Simulation summary

In-Zn-O in the amorphous phase (In:Zn at. ratio 1:2), O atom (neighbours Zn at 1.94 Å (which has 4 O), Zn at 1.97 Å (3 O), Zn at 2.07 Å (4 O), Zn at 2.17 Å (5 O); 2.73 Å from the defect) at an O vacancy (charge +2; the missing O was bonded to 1 In and 3 Zn; nearest metals Zn at 2.0 Å, Zn at 2.2 Å, In at 2.4 Å, Zn at 2.7 Å and Zn at 3.3 Å), 1 eV line broadening, absolute energy scale set by the measured peak of ZnO by LAK with a full core hole on r2SCAN geometries (remark: such values missed their lab check; a learned potential made the glass; includes a lasting rearrangement of the glass) → oxygen K-edge XAS onset (0.25 Mb cross-section threshold) 531.10 eV, spectral centroid Ec of the oxygen K-edge absorption in the range 528 to 548 eV 538.25 eV, oxygen K-edge absorption peak energy (1st of 3 peaks) 533.1 eV, hν at the 2nd of 3 O K-edge absorption maxima 537.5 eV, O K-edge photoabsorption peak location (no. 3 of 3) 540.9 eV
W on Ga's site near the interface of amorphous Al2O3 on amorphous InGaZnO4, 0.6 Å into the amorphous InGaZnO4 from interface 2, at a site bonded to 5 O by HISS (remark: one site in one model; one charge is only metastable; the glass itself may hold the carrier; an unsure charge correction) → Et − Ev (+2/+1), a-InGaZnO4 4.01 eV